Calculated properties

Formula; Space group; System; Method; Remark; Result
ordered Mg0.5Zn0.5SiP2; #82; -; LAK; -; net magnetic moment μ 0.00 μ_B/atom
B2 InRh(221) surface; -; -; GGA-PBEsol; -; E_surf 1.51 J/m²
Zr13N15; #12; -; a learned potential, on a structure that the potential relaxed and DFT didn't; -; "MLIP-relaxed volume (no DFT relaxation) 12.79 Å^3/atom; MLIP formation energy (MLIP-relaxed structure, no DFT relaxation) -1.753 eV per atom; MLIP energy above competing phases (MLIP-relaxed structure, no DFT relaxation) 51 meV per atom"
ZrSc2N3; #71; -; r²SCAN; -; net magnetic moment μ 0.00 μ_B/atom
AlGeSbO6(110) surface; #102; -; band alignment in G0W0 (on r²SCAN's bands); -; "quasiparticle ionisation energy (IE) from G_0W_0 9.85 eV; G0W0 electron affinity of the most stable surface 5.06 eV"
SnRu6Ta5(001) surface; #10; -; the study of adsorption in HSE06 (starting from r²SCAN's structures); -; hybrid-DFT (HSE06) adsorption energy for *O -2.52 eV
strontium nitride bromide; #166; -; HSE; -; theoretical electronic band gap 2.89 eV
In2Sr3O6; #167; -; r²SCAN; -; volume per atom 14.8 Å^3/atom
SnAuPt4CoCa; #123; -; r²SCAN; the magnetic order is undecided; net magnetic moment μ 0.33 μ_B/atom
Cu9Na3P4S16; #115; -; HSE; -; volume per atom 18.9 Å^3/atom
SnRhRbO4; #11; -; r²SCAN; -; ΔHf -1.56 eV per atom
Cu2NS4(010) surface; #29; -; r²SCAN+rVV10; -; workfunction 5.15 eV
SnRu2Y2; #71; -; r²SCAN; -; "mass density 7.71 g/cc; ΔE vs. competing phases 46 meV per atom; atomisation energy per atom 5.32 eV per atom; electronic DOS g(EF) 0.67 per eV per atom"
Hf2TlS4; #13; -; r²SCAN; -; volume per atom 25.7 Å^3/atom
TiBeCuKSe3S; #40; P_S; the study of a defect (r²SCAN, against HSE06's band edges, with one trapped carrier's self-interaction removed); -; E_form (mid-gap Fermi level, growth conditions favoring the defect) 0.62 eV
Y2CrO6; P21/m; (001) surface; r²SCAN; -; adsorption energy of atomic hydrogen on a surface anion -0.55 eV